First-principles data

1. chalcopyrite cadmium tin arsenide(110), thickness t = 6.5 Å: PBE+D3 (remark: doubtful: it includes the strain energy of another functional's geometry) surface energy σ 0.67 J/m2
2. intermetallic CuIrAl in #47, neutral Ir vacancy, 24-atom supercell: PBEsol average outward displacement of the defect's nearest neighbors -0.047 angstrom, largest host-atom relaxation distance 0.061 angstrom
3. zirconium tin carbide (ZrSn₃C₄) in #215: PBEsol calculated electronic band gap 1.67 eV
4. lead cadmium telluride (PbCdTe₂) in #166, (11-20) surface, thickness t = 6.7 Å: PBE average nearest-neighbor distance ⟨dNN⟩ 2.932 angstrom, slab thickness between the outermost nuclei 4.569 angstrom, shortest nearest-neighbor distance 2.805 angstrom